Calculations on the (1 1 0) facet of tetragonal Zn₃CoTi₄ (P4/mmm, no. 123) (10.7 Å film) with PET-OMat-S (machine-learned potential) yield a surface energy per unit area of 1.68 J m-2.

With DFT-r2SCAN, we obtain for the (1 0 1) facet of tetragonal FeMn₄Ta₅ (P4/mmm, no. 123) (8.9 Å film) a surface energy per unit area of 2.85 J m-2.

Calculations on the (1 0 0) facet of tetragonal AgTaHf (P4/nmm, no. 129) (13.5 Å film) with DFT-HSE06 (remark: doubtful: it includes the strain energy of another functional's geometry) yield a surface energy per unit area of 2.08 J m-2.

With HSE12, we obtain for the (1 1 0) facet of orthorhombic Ni₃Sr₂ (Cmce, no. 64) (6.7 Å film) (remark: doubtful: it includes the strain energy of another functional's geometry) a surface energy per unit area of 0.88 J m-2.

Calculations on the (110) surface of MoRuAl (I4mm) (4.2 Å film) with HSE12s (remark: doubtful: it includes the strain energy of another functional's geometry) yield a surface energy per unit area of 2.75 J m-2.

With MACE-MPA-0 (machine-learned potential), we obtain for the (112̄0) facet of rhombohedral CoIr₂Ru₂ (R3m, no. 160) (9.3 Å film) a surface energy per unit area of 2.75 J m-2.

Calculations on the (112̄0) facet of trigonal In₃Au₄Sb₃ (P3m1, no. 156) (4.6 Å film) with DFT-r2SCAN (remark: doubtful: it includes the strain energy of another functional's geometry) yield a surface energy per unit area of 0.47 J m-2.

With DFT-PBEsol, we obtain for the (1 0 0) facet of tetragonal Zr₄N₅ (I4/m, no. 87) (10.8 Å film) a surface energy per unit area of 1.52 J m-2.

With DFT (LDA), we obtain for the (0 0 1) facet of tetragonal Ni₂Mo (I4/mmm, no. 139) (5.4 Å film) (remark: doubtful: it includes the strain energy of another functional's geometry) a surface energy per unit area of 2.63 J m-2.

Calculations on the (100) surface of La3B2N4 (Immm) (7.2 Å film) with DFT-PBEsol yield a surface energy per unit area of 1.41 J m-2.

With DFT-PBEsol, we obtain for the (112̄0) facet of hexagonal CoFe₂ (P6̄m2, no. 187) (6.1 Å film) (remark: doubtful) a surface energy per unit area of 3.12 J m-2.

With DFT-PBEsol, we obtain for the (1 1 0) facet of monoclinic Al₅NiCo₂Ir₂ (P2/m, no. 10) (7.9 Å film) a surface energy per unit area of 2.80 J m-2.

With DFT-r2SCAN, we obtain for the (112̄0) facet of hexagonal NiRbBr₃ (P6₃/mmc, no. 194) (7.2 Å film) (remark: not the ground state) a surface energy per unit area of 0.15 J m-2.

Calculations on the (0 1 0) facet of monoclinic Hf₃PTe₃ (P2₁/m, no. 11) (3.8 Å film) with DFT-r2SCAN yield a surface energy per unit area of 0.83 J m-2.

Calculations on the (0 1 0) facet of triclinic PdSeI₂ (P1̄, no. 2) (12.8 Å film) with DFT (LDA) (remark: doubtful: it includes the strain energy of another functional's geometry) yield a surface energy per unit area of 0.58 J m-2.

Calculations on the (0 1 0) facet of monoclinic ordered CuTe₀.₅Se₁.₅ (Cc, no. 9) (17.1 Å film) with HSE12 (remark: doubtful: it includes the strain energy of another functional's geometry) yield a surface energy per unit area of 0.19 J m-2.

Calculations on the (0 1 0) facet of rhombohedral ordered Mg₀.₂Hg₀.₈Te (R3m, no. 160) (6.9 Å film) with DFT-r2SCAN (remark: doubtful: the cell's symmetry or starting geometry may have kept it from a lower structure) yield a surface energy per unit area of 0.21 J m-2.

Calculations on the (1 0 0) facet of tetragonal RuHf₂Si₂ (P4/mbm, no. 127) (12.5 Å film) with DFT-PBEsol yield a surface energy per unit area of 2.52 J m-2.

Calculations on the (0 0 1) facet of orthorhombic ZrCaO₃ (Pnma, no. 62) (5.6 Å film) with DFT-PBEsol yield a surface energy per unit area of 1.20 J m-2.

With vdW-DF-C09, we obtain for the (0 1 0) facet of orthorhombic HPbOI (Pnma, no. 62) (10.4 Å film) (remark: doubtful: it includes the strain energy of another functional's geometry) a surface energy per unit area of 0.47 J m-2.

Calculations on the (10-10) surface of Sc3AgAl3Ge2 (P-62m) (17.5 Å film) with DFT-r2SCAN yield a surface energy per unit area of 1.17 J m-2.

Calculations on the (0 0 1) facet of orthorhombic NiCo (Pnma, no. 62) (9.9 Å film) with PET-OMat-S (machine-learned potential) yield a surface energy per unit area of 2.58 J m-2.

Calculations on the (1 0 1) facet of tetragonal CoGe₂ (I4/mcm, no. 140) (5.6 Å film) with DFT-PBEsol yield a surface energy per unit area of 1.22 J m-2.

With DFT (LDA), we obtain for the (1 0 0) facet of tetragonal Sn₄PbS₅ (I4, no. 79) (18.3 Å film) (remark: doubtful: it includes the strain energy of another functional's geometry) a surface energy per unit area of 0.31 J m-2.